First-principles data

MoAl in Cmmm, no. 65 / GGA-PBEsol / density 6.837 g/cm³ / mean distance to the nearest neighbour 2.679 Å / lattice constant a 3.279 Å / lattice constant b 4.299 Å / lattice constant c 4.237 Å / mean distance from the Al site to its 14 nearest neighbours 2.868 Å